DFT results

Calculations on an F atom (in ClF; bonded to Cl) of reacted ClF3 (split into ClF2 (on O and Zn) and F (on Zn)) on fluorinated w-ZnO(101̄0), 11.9 F nm⁻² (coverage 0.75 per nm²) with r2SCAN on r2SCAN+rVV10 geometries (remark: the surface is metastable, as it has a lower form; other products may be lower) yield a Bader charge on F in the ground state of -0.41 e.
With r2SCAN on r2SCAN+rVV10 geometries, we obtain for a surface F atom (bonded to Si, and to Al of the adsorbate; 0.5 Å below the adsorbate-free surface's top heavy atom) beside intact adsorbed AlMe2Cl on a-SiO₂ (4.1 F/nm²) (coverage 0.69 per nm²) (remark: one small patch, and a learned potential made the glass; the surface is metastable, as it has a lower form; at best metastable, as a reacted form is lower) a Bader charge on F in the ground state of -0.87 e and a final-state Bader charge of F, including the core-hole charge of -0.06 e.
With r2SCAN on r2SCAN+rVV10 geometries, we obtain for an F atom (in F6Mo; bonded to Mo, and to Si of the surface) of reacted MoF6 (split into F5Mo (on Ge) and F (on Si)) on OH/H-terminated Si₀.₅Ge₀.₅(100) (OH on Si and H on Ge of each dimer, alternating sides along the row) (coverage 0.82 per nm²) (remark: one random arrangement of the alloy; other products may be lower) a Bader charge on F in the ground state of -0.87 e, a final-state Bader charge of F, including the core-hole charge of -0.10 e and a Bader electrons gained by the adsorbate upon core-hole creation (overestimates the charge transfer) of 0.22.
With r2SCAN on r2SCAN+rVV10 geometries, we obtain for a surface F atom (bonded to 2 Hf; 2.6 Å below the adsorbate-free surface's top heavy atom; one of 3 alike) beside intact adsorbed Sn(NMe2)4 on fluorinated (1̄11) surface of monoclinic HfO₂ with 18.3 F atoms per nm² (coverage 0.76 per nm²) (remark: the surface is metastable, as it has a lower form; a bond of the surface opens) a Bader charge on F in the ground state of -0.75 e, a final-state Bader charge of F, including the core-hole charge of -0.01 e and a peak-to-peak variation of the initial-state fluorine 1s shift among like atoms of 0.12 eV.
With r2SCAN on r2SCAN+rVV10 geometries, we obtain for an F atom (bonded to Si; F-Si 1.63 Å) of intact adsorbed SiF4 on bare (1̄11) surface of monoclinic ZrO₂ (coverage 0.75 per nm²) (remark: at best metastable, as a reacted form is lower) a Bader charge on F in the ground state of -0.85 e, a final-state Bader charge of F, including the core-hole charge of -0.03 e and a Bader electrons gained by the adsorbate upon core-hole creation (overestimates the charge transfer) of 0.13.
With r2SCAN on r2SCAN+rVV10 geometries, we obtain for an F atom (bonded to C, and to Mg of the surface) of intact adsorbed hexafluoroacetylacetone (enol) on pristine MgO (100) facet (coverage 0.71 per nm²) (remark: at best metastable, as a reacted form is lower; a bond of the surface opens) a Bader charge on F in the ground state of -0.69 e, a final-state Bader charge of F, including the core-hole charge of 0.03 e and a Bader electrons gained by the adsorbate upon core-hole creation (overestimates the charge transfer) of 0.11.
With r2SCAN on r2SCAN+rVV10 geometries, we obtain for an F atom (bonded to S; F-S 1.60 Å) of intact adsorbed SF4 on clean α-Al₂O₃(0001) surface (coverage 0.73 per nm²) (remark: partly dissociated, with a bond stretched by over 18%; at best metastable, as a reacted form is lower; less sure, as electrons probably drifted into a level that the hole pulls down) a final-state Bader charge of F, including the core-hole charge of 0.06 e and a Bader electrons gained by the adsorbate upon core-hole creation (overestimates the charge transfer) of 0.40.
With r2SCAN on r2SCAN+rVV10 geometries, we obtain for an F atom (bonded to Ga, and to Cu of the surface; one of 2 alike) of intact adsorbed GaF3 on clean Cu(111) surface (coverage 1.14 per nm²) a Bader charge on F in the ground state of -0.73 e, a final-state Bader charge of F, including the core-hole charge of -0.05 e and a Bader electrons gained by the adsorbate upon core-hole creation (overestimates the charge transfer) of 0.55.
Calculations on an F atom (bonded to Ti; one of 2 alike) of intact adsorbed TiF4 on bare C54-TiSi2(001) (coverage 0.64 per nm²) with r2SCAN on r2SCAN+rVV10 geometries (remark: the thin slab distorts; the surface is metastable, as it has a lower form) yield a Bader charge on F in the ground state of -0.66 e, a final-state Bader charge of F, including the core-hole charge of 0.01 e and a Bader electrons gained by the adsorbate upon core-hole creation (overestimates the charge transfer) of 0.62.
With r2SCAN on r2SCAN+rVV10 geometries, we obtain for an F atom (in C2F3; bonded to C; F-C 1.31 Å) of reacted hexafluorobutadiene (split into C2F3 (on N and Si), C2F2 (on N and Si) and F (on Si)) on bare (0001)-oriented β-Si₃N₄ surface (coverage 0.67 per nm²) (remark: the surface is metastable, as it has a lower form; other products may be lower) a Bader charge on F in the ground state of -0.64 e.
With r2SCAN on r2SCAN+rVV10 geometries, we obtain for an F atom (in F4Mo; bonded to Mo; F-Mo 1.91 Å) of reacted MoF6 (split into F4MoO (with O from the slab, on O and Ti) and 2 × F (on Ti)) on bare rutile TiO2(110) (coverage 0.87 per nm²) (remark: other products may be lower) a Bader charge on F in the ground state of -0.63 e, a final-state Bader charge of F, including the core-hole charge of 0.03 e and a Bader electrons gained by the adsorbate upon core-hole creation (overestimates the charge transfer) of 0.36.
With r2SCAN on r2SCAN+rVV10 geometries, we obtain for an F atom (bonded to 2 In of the surface; F-surface In 2.21 to 2.30 Å) of reacted NF3 (split into NO (with O from the slab, on O) and 3 × F (on In)) on clean bixbyite In₂O₃(111) surface (coverage 0.56 per nm²) (remark: other products may be lower) a Bader charge on F in the ground state of -0.78 e, a final-state Bader charge of F, including the core-hole charge of -0.04 e and a Bader electrons gained by the adsorbate upon core-hole creation (overestimates the charge transfer) of 0.23.
With r2SCAN on r2SCAN+rVV10 geometries, we obtain for an F atom (in F5W; bonded to W; F-W 1.86 Å; one of 4 alike) of the adsorbed product of the step S-H* + WF6 → S-WF5* + HF on zinc-blende ZnS(110) with as many H₂S as top-layer Zn, one in three dissociated to SH and H (coverage 0.82 per nm²) (remark: the surface is metastable, as it has a lower form; the product may have lower forms; less sure, as electrons probably drifted into a level that the hole pulls down) a final-state Bader charge of F, including the core-hole charge of 0.04 e and a Bader electrons gained by the adsorbate upon core-hole creation (overestimates the charge transfer) of 0.38.
Calculations on an F atom (in F4S, which has no bond to the surface; bonded to S; one of 2 alike) of reacted SF6 (split into F4S (with no bond to the surface) and 2 × F (on Ti)) on TiN(111) slab capped by a complete layer of NH in place of the next N plane (coverage 1.08 per nm²) with r2SCAN on r2SCAN+rVV10 geometries (remark: an idealized termination; other products may be lower) yield a Bader charge on F in the ground state of -0.67 e and a peak-to-peak variation of the initial-state fluorine 1s shift among like atoms of 0.15 eV.
With r2SCAN on r2SCAN+rVV10 geometries, we obtain for a surface F atom (bonded to Mo of the adsorbate; 2.6 Å above the adsorbate-free surface's top heavy atom) beside reacted MoO2Cl2 (turned into Cl2FMoO2 (with F from the slab, on F and Ga)) on GaN(10-10), with one F on each top Ga and one H on each top N (coverage 1.01 per nm²) (remark: other products may be lower) a Bader charge on F in the ground state of -0.57 e and a final-state Bader charge of F, including the core-hole charge of 0.04 e.
Calculations on an F atom (bonded to Mo; F-Mo 1.86 Å; one of 2 alike) of intact adsorbed MoF6 on clean Al(111) surface (coverage 0.91 per nm²) with r2SCAN on r2SCAN+rVV10 geometries (remark: at best metastable, as a reacted form is lower) yield a Bader charge on F in the ground state of -0.61 e.
With r2SCAN on r2SCAN+rVV10 geometries, we obtain for an F atom (bonded to Ta, and to 2 Mo of the surface) of intact adsorbed TaF5 on bare Mo(110) (coverage 0.89 per nm²) (remark: partly dissociated, with a bond stretched by over 18%) a Bader charge on F in the ground state of -0.75 e, a final-state Bader charge of F, including the core-hole charge of -0.08 e and a Bader electrons gained by the adsorbate upon core-hole creation (overestimates the charge transfer) of 0.52.
With r²SCAN, we obtain for a complex of a fluorine atom occupying an oxygen lattice site and a lithium atom occupying a gallium lattice site (FO–LiGa) in monoclinic Ga₂O₃ (charge -1, on the O site with 3 Ga at 1.84 to 1.94 Å and the Ga site with 4 O at 1.84 to 1.87 Å, atom: F with 1 Li at 1.98 Å, 2 Ga at 2.01 Å and 1 O at 2.56 Å, part of the defect) a ground-state Bader charge of F of -0.79 e.
Calculations on interstitial fluorine diffusion in N2 Ta1 Ti1 [I4₁/amd, No. 141] (at the highest saddle for diffusion in three dimensions, F next to 1 Ti and 1 Ta and 2 N, host N displaced off the lattice sites) with r²SCAN (remark: the real crystal is probably full of vacancies, unlike this ideal one) yield a q_Bader(F) of -0.78 e and a QTAIM atomic basin volume of F of 7.7 Å³.
With r2SCAN on r2SCAN+rVV10 geometries, we obtain for an F atom (in F5W; bonded to W; F-W 1.89 Å) of the adsorbed product of the step WF6 → WF5* + F* on pristine InAs (110) facet (coverage 0.64 per nm²) (remark: the product may have lower forms) a Bader charge on F in the ground state of -0.59 e.